First-principles data

We ran SCAN on BaSrTa2N2O4 (space group No. 8) (remark: doubtful: it includes the strain energy of another functional's geometry) and found that its mixing enthalpy with respect to Ima2 SrTaNO2 and Ima2 BaTaNO2 is 9.099 meV per atom. When the (101) surface of Pu2Pd2In (space group No. 127) (3.5 Å thick) is calculated with LDA (remark: not the ground state), the work function is 3.3 eV. We ran HSE06 on Ba substituting for Rb (site 1 of 2) in RbCl (space group R3m) (1 in 14) (remark: doubtful) and found that its total spin magnetic moment of the cell is 1 μ_B. When substitutional hafnium on the molybdenum site (HfMo) in TaMoN (space group No. 129) (substituted fraction x = 1/8) is calculated with r2SCAN+SOC, the DOS near EF (about ±0.4 eV) is 0.305 states/eV per atom. When ZrSSe (space group Cm) is calculated with LDA (remark: doubtful: it includes the strain energy of another functional's geometry), the formation energy is -1.6 eV per atom. We ran r²SCAN on the (101) surface of Sc3Cu2Al (space group P4/mmm) (12.3 Å film) and found that its work function is 3.6 eV. We ran HSE06 on a slab model of the (11-20) surface of NaAcTe2 (parent-cubic {110} orientation, thickness of about 9 Å, with replacement of the outermost actinium by lanthanum) and found that its valence band maximum below the vacuum level is 5.1 eV. We ran r²SCAN on the (11-20) surface of Ta3TiC4 (space group No. 166) (4.7 Å thick) and found that its average distance from each atom to its closest neighbor is 2.148 Å, its film thickness (nucleus to nucleus) is 3.212 Å and its minimum interatomic distance is 2.091 Å. We ran PBEsol+SOC on CdSnZnO3 (space group No. 11) and found that its calculated largest spacing between adjacent energy levels near the Fermi level is 0.573 eV and its calculated electronic gap between occupied and empty levels is 0.573 eV. When the (110) surface of LiTaRuSi (space group No. 216) (6.4 Å thick) is calculated with PBEsol, the E_surf is 2.4 J/m2. We ran r²SCAN on the (001) surface of SrNbO3 (space group No. 62) (8.5 Å thick) and found that its E_surf is 1.4 J/m2. When Ta3W4Mo2 (space group No. 164) is calculated with PBEsol, the elastic constant C33 is 423.5 GPa, the elastic constant C44 is 125.4 GPa, the isotropic Poisson ratio (VRH) is 0.319, the longitudinal sound velocity vl (polycrystalline) is 5.028 km/s, the vt (polycrystal) is 2.594 km/s and the Debye temperature ΘD from the average sound velocity is 342.2 K. When Sc substituting for Sn in LiNbO3-type ZnSnO3 (space group R3c) (1 in 8) is calculated with MACE-MPA-0 (machine-learned potential), the energy of substitution is -3.9 eV. When Ba2IrZnN (space group No. 123) is calculated with PBEsol, the DOS near EF (about ±0.4 eV) is 0.507 states/eV per atom, the shear modulus (VRH average) is 30.93 GPa, the modulus of elasticity (Hill average) is 80.33 GPa, the elastic constant C11 is 101.2 GPa, the elastic constant C12 is 18.28 GPa and the elastic constant C13 is 31.36 GPa. We ran HSE06 on Co3IrSb4P4 (space group No. 1) and found that its volume is 17 Å^3/atom. We ran PET-OMAD-S (machine-learned potential) on Ti2NbIn (space group No. 225) and found that its shear modulus (VRH average) is 25.99 GPa, its modulus of elasticity (Hill average) is 72.91 GPa, its elastic constant C11 is 141.5 GPa, its elastic constant C12 is 116.0 GPa, its elastic constant C44 is 41.72 GPa and its isotropic Poisson ratio (VRH) is 0.402. We ran r²SCAN on Mg4Zr2AgAu3Ga4 (space group No. 6) and found that its R(589 nm) is 43.67 %, its RI at 589 nm is 3.172, its k (589 nm) is 2.262, its RI at 193 nm is 0.985 and its k (193 nm) is 1.957. We ran PBEsol on Rb2ZrBr6 (space group No. 225) and found that its formation energy is -1.8 eV per atom. When a sheet of Bi3InSb2Te9 is calculated with r²SCAN (remark: doubtful), the EA is 4.5 eV. We ran PBEsol+DMFT on FePt3Ni8 (space group No. 10) and found that its maximum long-time d-shell magnetic moment in the paramagnetic phase is 2.706 μ_B and its maximum instantaneous local moment of a d shell is 2.898 μ_B. When the (010) surface of SrPtZn (space group No. 62) (8.9 Å thick) is calculated with r²SCAN, the E_surf is 0.9 J/m2. We ran r²SCAN on substitutional tantalum on the vanadium site (Ta_V) in Hf2VN3 (space group No. 164) (substituted fraction x = 1/4) (remark: doubtful) and found that its DOS near EF (about ±0.4 eV) is 0.436 states/eV per atom. We ran r²SCAN on the (010) surface of CaRh2B2 (space group No. 70) (4.6 Å thick) and found that its E_surf is 1.7 J/m2. When substitutional phosphorus on the selenium site (PSe) in a sheet of TeSe2 (substituted fraction x = 1/24) is calculated with HSE06, the calculated largest spacing between adjacent energy levels near the Fermi level is 1.981 eV and the calculated electronic gap between occupied and empty levels is 0.000 eV. We ran LDA on the (010) surface of AgOF (space group C2/m) (7.2 Å film) (remark: doubtful: the cell's symmetry or starting geometry may have kept it from a lower structure) and found that its work function is 5.7 eV. We ran sX-LDA on the (110) surface of RbSnCl2I (space group P-1) (18.4 Å film) and found that its valence band maximum below the vacuum level is 6.6 eV. When a two-dimensional (2D) nanosheet of HfTiPt2Se8 (space group No. 5) (layer number N = 1) is calculated with HSE06+D3(BJ), the calculated electronic band gap is 1.4 eV. We ran EAM (force field) on Ni2CuAl2 (space group P3m1) (remark: without LO-TO splitting) and found that its ω_max(Γ) is 338 cm⁻¹. We ran GW (G₀W₀@r2SCAN) on substitutional selenium on the bromine site (SeBr) (3-fold site) in Cs3Li2Br5 (space group No. 8) (substituted fraction x = 1/15) (remark: doubtful) and found that its calculated largest spacing between adjacent energy levels near the Fermi level is 2.755 eV. We ran r²SCAN on Ga2Al3N5 (space group No. 139) and found that its volume is 9 Å^3/atom. When the (110) surface of Ni4ZnAl3 (space group No. 123) (4.0 Å thick) is calculated with PBEsol, the calculated electronic band gap is 0.0 eV. When IrCo (space group No. 141) is calculated with BEEF-vdW, the DOS near EF (about ±0.4 eV) is 1.270 states/eV per atom, the degree of spin polarisation around EF is -15.78 % and the largest single-site spin moment (m_max) is 0.979 μ_B.